First-principles data

1. BaHOI (No. 186): PBEsol directionally averaged hole effective mass (harmonic mean) 1.058 m0, G_VRH 7.80 GPa, VRH Young's modulus 21.44 GPa, elastic stiffness constant C11 47.53 GPa, elastic stiffness constant C12 24.09 GPa
2. C4H9Cl2F3O3PSeSb (No. 14): optB88-vdW directionally averaged hole effective mass (harmonic mean) 3.298 m0
3. NaMg2AlSeS3 (Cm), +2% biaxial strain in the (010) plane, other dimensions held: GLLB-SC (remark: doubtful) directionally averaged hole effective mass (harmonic mean) 2.236 m0
4. Be2HgTe3 (No. 44): PBEsol directionally averaged hole effective mass (harmonic mean) 0.282 m0, G_VRH 28.44 GPa, VRH Young's modulus 72.39 GPa, polycrystalline Poisson's ratio ν (Hill average) 0.273, longitudinal wave speed c_L in a polycrystal 3.737 km s⁻¹
5. Sr2GeO4 (strontium orthogermanate) (No. 14): r²SCAN (remark: doubtful) directionally averaged hole effective mass (harmonic mean) 5.471 m0
6. C8H20AuF6N4P (No. 12), at 1 GPa: r2SCAN+D3(BJ) (remark: doubtful) directionally averaged hole effective mass (harmonic mean) 3.217 m0
7. ZnCd2PbSe4 (No. 8): LDA directionally averaged hole effective mass (harmonic mean) 0.584 m0
8. InAlN2 (P-4m2), at 2 GPa: GLLB-SC directionally averaged hole effective mass (harmonic mean) 0.434 m0
9. hexagonal tungsten trioxide (No. 191), +2% biaxial strain in the (11-20) plane: r²SCAN (remark: doubtful) directionally averaged hole effective mass (harmonic mean) 1.912 m0
10. trirutile magnesium tantalate: r2SCAN+SOC directionally averaged hole effective mass (harmonic mean) 1.967 m0
11. Cu3CoC6N6 (No. 162): LDA directionally averaged hole effective mass (harmonic mean) 2.025 m0
12. Li2CaPH (Cmcm), on the lattice of Li2SrPH: PBEsol (remark: doubtful) directionally averaged hole effective mass (harmonic mean) 0.442 m0
13. KClF6 (No. 166), -0.8% biaxial strain in the (11-20) plane: BLYP+D3 (remark: doubtful) directionally averaged hole effective mass (harmonic mean) 3.917 m0
14. CrCsTe2 (No. 160), +1% biaxial strain in the (0001) plane, other dimensions held: r²SCAN directionally averaged hole effective mass (harmonic mean) 0.696 m0, highest spin moment of any atom 3.433 μ_B, E(ε) − E(0) 1.518 meV per atom, mean in-plane stress (negative in compression) 0.761 GPa
15. C5H4N2O2 (No. 11): r2SCAN+D3(BJ)-ATM (remark: doubtful) directionally averaged hole effective mass (harmonic mean) 8.159 m0
16. Zn2Cd4MgTe7 (No. 44), +2% uniaxial strain along [100], other dimensions held: r²SCAN directionally averaged hole effective mass (harmonic mean) 0.269 m0, E(ε) − E(0) 2.434 meV per atom, tension-positive uniaxial stress 1.301 GPa
17. HgCdCu4Cl8 (No. 38), on the lattice of Cu4CdHgBr8: PBEsol (remark: doubtful: the gap is so narrow that the bands may be inverted) directionally averaged hole effective mass (harmonic mean) 0.785 m0
18. C2H6Cl5TaTe (Cmc21), at 2 GPa: LDA directionally averaged hole effective mass (harmonic mean) 1.332 m0
19. ZnTe (zinc telluride), +3.38% shear strain between [110] and [001]: r²SCAN directionally averaged hole effective mass (harmonic mean) 0.243 m0, E(ε) − E(0) 3.528 meV per atom, stress in shear 1.138 GPa; vs measured: unstrained ZnTe (zincblende, F-43m): hole mass 0.6 m_e
20. RbBrF (No. 139): LDA directionally averaged hole effective mass (harmonic mean) 2.170 m0
21. NbTaK2O6 (No. 8), +2% uniaxial strain along [001], other dimensions held: r2SCAN+D3(BJ)-ATM directionally averaged hole effective mass (harmonic mean) 1.676 m0
22. Zn2Sb2O7 (No. 12), +2.4% uniaxial strain along [001], other dimensions held: r²SCAN directionally averaged hole effective mass (harmonic mean) 2.860 m0, E(ε) − E(0) 1.534 meV per atom, tension-positive uniaxial stress 1.989 GPa
23. K2CdSnI6 (R3), +2% biaxial strain in the (0001) plane, other dimensions held: GLLB-SC directionally averaged hole effective mass (harmonic mean) 0.966 m0
24. ilmenite-type zinc metagermanate, +2.25% shear strain between [0001] and [1-100]: HSE06 (remark: doubtful) directionally averaged hole effective mass (harmonic mean) 2.328 m0